| Compound | Symmetry | System | Functional | Remark | Result |
|---|---|---|---|---|---|
| Al7BN8 | Cm | K on B's site, an ordered alloy | r2SCAN with HSE06 band edges + a polaron self-interaction correction | not converged with the cell's size | zero-phonon line (ZPL) for electron capture at q = -1 3.32 eV; relaxation energy E_rel (electron capture, initial charge -1) 0.78 eV; mean phonon energy Eph for capture of an electron by the -1 charge state 82 meV; lower bound on the electron–phonon coupling strength (Huang–Rhys S) for electron capture at defect charge -1 9.5; classical barrier for nonradiative electron capture in the -1 charge state 2.06 eV; spectral width of the emission at T = 300 K (e⁻ capture, initial q = -1) 0.62 eV |
| Zn4SeS3 | P-43m, #215 | substitutional bismuth on the sulfur site (Bi_S), ordered phase of the alloy | r2SCAN with HSE06 band edges | this method missed its lab check on levels | no-phonon line energy for hole trapping by the defect in charge state -1 1.69 eV; reorganization energy for hole capture by the q = -1 defect 0.35 eV; average phonon energy for hole capture in charge state -1 24 meV; lower limit on the Huang–Rhys factor for hole capture by a center of charge -1 14.6; classical activation barrier to radiationless hole capture at a centre of charge -1 1.30 eV; luminescence band width at 300 K for capture of a hole by the defect with charge -1 0.33 eV |
| ordered AlSb0.125As0.875 | F-43m, #216 | Al-site Bi, ordered alloy, 16e Wyckoff site, 4-fold As coordination, average bond length 2.48 Å | DD-RSH-CAM | - | zero-phonon line (ZPL) for electron capture at q = +1 0.97 eV; relaxation energy E_rel (electron capture, initial charge +1) 0.15 eV; mean phonon energy Eph for capture of an electron by the +1 charge state 32 meV; lower bound on the electron–phonon coupling strength (Huang–Rhys S) for electron capture at defect charge +1 4.7; classical barrier for nonradiative electron capture in the +1 charge state 1.10 eV; luminescence peak if a centre of charge +1 captures an electron radiatively 0.82 eV |
| InAl7N8 | Cm, #8 | substitutional iridium on the indium site (Ir_In), ordered phase of the alloy | DD-RSH-CAM | - | no-phonon line energy for hole trapping by the defect in charge state 0 2.72 eV; reorganization energy for hole capture by the q = 0 defect 0.68 eV; average phonon energy for hole capture in charge state 0 81 meV; lower limit on the Huang–Rhys factor for hole capture by a center of charge 0 8.4; classical activation barrier to radiationless hole capture at a centre of charge 0 1.52 eV; peak photon energy emitted if hole capture by the 0 charge state is radiative 2.03 eV |
| cristobalite-like GeSe2 | I-42d, #122 | substitutional bismuth on the germanium site (Bi_Ge) | r2SCAN+rVV10 with HSE06 band edges | a charge may not be stable; this method missed its lab check on levels | zero-phonon line (ZPL) for electron capture at q = 0 1.52 eV; relaxation energy E_rel (electron capture, initial charge 0) 0.44 eV; mean phonon energy Eph for capture of an electron by the 0 charge state 16 meV; lower bound on the electron–phonon coupling strength (Huang–Rhys S) for electron capture at defect charge 0 26.4; classical barrier for nonradiative electron capture in the 0 charge state 0.68 eV; spectral width of the emission at T = 300 K (e⁻ capture, initial q = 0) 0.36 eV |
| GaAl7N8 | Cm, #8 | substitutional strontium on the gallium site (Sr_Ga), ordered phase of the alloy | r2SCAN with HSE06 band edges + a polaron self-interaction correction | this method missed its lab check on levels | zero-phonon line (ZPL) for electron capture at q = 0 3.50 eV; relaxation energy E_rel (electron capture, initial charge 0) 0.74 eV; mean phonon energy Eph for capture of an electron by the 0 charge state 72 meV; lower bound on the electron–phonon coupling strength (Huang–Rhys S) for electron capture at defect charge 0 10.3; classical barrier for nonradiative electron capture in the 0 charge state 2.56 eV; spectral width of the emission at T = 300 K (e⁻ capture, initial q = 0) 0.58 eV |
| cubic ZnS | - | substitutional carbon on the sulfur site (C_S) | hybrid DFT (HSE06) | - | no-phonon line energy for hole trapping by the defect in charge state -2 1.95 eV; reorganization energy for hole capture by the q = -2 defect 0.48 eV; average phonon energy for hole capture in charge state -2 36 meV; lower limit on the Huang–Rhys factor for hole capture by a center of charge -2 13.3; classical activation barrier to radiationless hole capture at a centre of charge -2 1.13 eV; peak photon energy emitted if hole capture by the -2 charge state is radiative 1.47 eV |
| InAl3As4 | P-43m | interstitial P, an ordered alloy | r2SCAN with HSE06 band edges | a lower state may be missing | no-phonon line energy for hole trapping by the defect in charge state -1 1.18 eV; reorganization energy for hole capture by the q = -1 defect 0.20 eV; average phonon energy for hole capture in charge state -1 34 meV; lower limit on the Huang–Rhys factor for hole capture by a center of charge -1 5.9; classical activation barrier to radiationless hole capture at a centre of charge -1 1.20 eV; luminescence band width at 300 K for capture of a hole by the defect with charge -1 0.25 eV |
| GaAl3P4 | P-43m, #215 | substitutional nickel on the gallium site (Ni_Ga), ordered phase of the alloy | hybrid DFT (HSE06) | this method missed its lab check on levels | zero-phonon line (ZPL) for electron capture at q = 0 1.63 eV; relaxation energy E_rel (electron capture, initial charge 0) 0.21 eV; mean phonon energy Eph for capture of an electron by the 0 charge state 41 meV; lower bound on the electron–phonon coupling strength (Huang–Rhys S) for electron capture at defect charge 0 5.2; classical barrier for nonradiative electron capture in the 0 charge state 2.40 eV; luminescence peak if a centre of charge 0 captures an electron radiatively 1.42 eV |
| ceria (CeO2) | - | substitutional platinum on the cerium site (Pt_Ce) | r2SCAN with HSE06 band edges | - | zero-phonon line (ZPL) for electron capture at q = -1 1.95 eV; relaxation energy E_rel (electron capture, initial charge -1) 0.51 eV; mean phonon energy Eph for capture of an electron by the -1 charge state 62 meV; lower bound on the electron–phonon coupling strength (Huang–Rhys S) for electron capture at defect charge -1 8.3; classical barrier for nonradiative electron capture in the -1 charge state 1.01 eV; spectral width of the emission at T = 300 K (e⁻ capture, initial q = -1) 0.46 eV |
| Y3Al5O12 garnet | - | substitutional calcium on the aluminum site (Ca_Al), at the 16a Wyckoff position with 6 O nearest neighbours, average distance 1.92 Å | r2SCAN with HSE06 band edges + a polaron self-interaction correction | a charge may not be stable; this method missed its lab check on levels | zero-phonon line (ZPL) for electron capture at q = 0 5.04 eV; relaxation energy E_rel (electron capture, initial charge 0) 1.38 eV; mean phonon energy Eph for capture of an electron by the 0 charge state 64 meV; lower bound on the electron–phonon coupling strength (Huang–Rhys S) for electron capture at defect charge 0 21.6; classical barrier for nonradiative electron capture in the 0 charge state 2.43 eV; spectral width of the emission at T = 300 K (e⁻ capture, initial q = 0) 0.76 eV |
| Ga7AlAs8 | F-43m | Au on Al's site, an ordered alloy | r2SCAN with HSE06 band edges | - | no-phonon line energy for hole trapping by the defect in charge state -2 0.94 eV; reorganization energy for hole capture by the q = -2 defect 0.10 eV; luminescence band width at 300 K for capture of a hole by the defect with charge -2 0.17 eV |